Calculated properties

## Ge₃N₄ (I4̄3d, No. 220)
r2SCAN results
mean high-frequency relative permittivity: 5.346